{"formula": "clean AlN(10-10)", "case": "ordered monolayer of C6H6O (R-OH → RO* + H*, R = phenyl, H* on a surface anion)", "xc": "BEEF-vdW on rev-vdW-DF2 geometries", "remark": "not checked against measurements; a small difference, which magnifies errors", "incremental reaction energy per added molecule (2.59 → 3.24 nm⁻², negative if exothermic) [eV]": -3.6, "incremental reaction energy per added molecule (3.24 → 4.32 nm⁻², negative if exothermic) [eV]": -2.0}
{"formula": "protolytic elimination of HCl from MoO(NH2)3Cl + NH3 to form MoO(NH2)4 in the gas phase", "xc": "collision-limit rate theory on CCSD(T)//ωB97X-D3(BJ)", "remark": "the same calculation in ωB97M-V missed its lab check on rates; no saddle was found, and the real rate may be far lower", "upper bound on log10(k∞/cm³ molecule⁻¹ s⁻¹) at 100 °C": -23.1, "upper bound on log10(k∞/cm³ molecule⁻¹ s⁻¹) at 200 °C": -20.2, "upper bound on log10(k∞/cm³ molecule⁻¹ s⁻¹) at 300 °C": -18.2, "upper bound on log10(k∞/cm³ molecule⁻¹ s⁻¹) at 400 °C": -16.8}
{"formula": "pyridine adsorbed on bare WC(0001), ending in W", "case": "molecularly adsorbed at 1.14 per nm²", "xc": "vdW-DF2", "shortest interfacial N-W bond, adsorbate N to substrate W [Å]": 2.13}
{"formula": "bare rutile TiO2(110)", "case": "ordered monolayer of the carboxylic acid C12H25NO2 (R-COOH → RCOO* + H*, R = 11-aminoundecyl, H* on a surface anion), 3.49 molecules per nm², 2 per cell", "xc": "rev-vdW-DF2", "remark": "sensitive to the slab's thickness; protons moved, so the layer isn't quite the equation's product", "number of tail bonds in the gauche conformation [per cell]": 0, "number of adsorbate–surface bonds averaged over the molecules [per molecule]": 1.5, "mean molecule–substrate oxygen–titanium bond distance [Å]": 2.12}